r2SCAN+rVV10//rev-vdW-DF2 gives the dissociation of adsorbed MoOCl₄ into adsorbed MoOCl₃ and Cl on Mo/N-terminated β-Mo₂N(001) (remark: this method puts whole depositions too far uphill) a ΔE_rxn (species adsorbed separately) of -1.00 eV.
r2SCAN+rVV10 gives the reaction MoO2Cl2 → MoO2Cl* + Cl* at a full inhibitor layer of methanethiol (bound by MeSH → CH3S* + ½ H2; 7.8 per nm²), less one molecule per cell, on bare Mo(110) (1.54 nm² cell) (remark: not checked against measurements; a product has no bond to the surface, and might desorb; its electronic state is in doubt) a ΔE_rxn (separated reactants → adsorbed products) of -0.78 eV.
HSE06-D3(BJ)//r2SCAN+rVV10 predicts that the reaction OH* + iPrOH → OiPr* + H2O (iPrOH = isopropanol) on amorphous SiO₂ with 4.1 OH/nm² (A = 1.45 nm² per cell) (remark: not checked against measurements; one patch of a glass that a learned potential made; the gaseous product is hardly bound there; the slab has a lower form) has a ΔE_rxn (separated reactants → adsorbed products) of -0.17 eV.
HSE06-D3(BJ)//r2SCAN+rVV10 predicts that the reaction SiH3(g) + H* → SiH4(g) (abstraction by a radical) at a surface Ge atom on Ge(111)-H surface (A = 1.25 nm² per surface cell) (remark: not checked against measurements) has a reaction energy from separated reactants to separated products of -0.85 eV.